Mg3Zn3GaAl3O12 (space group Cm)
functional: MACE-MPA-0 (machine-learned potential)
transverse speed of sound in a polycrystal: 3.477 km/s
elastic Debye temperature: 523.1 K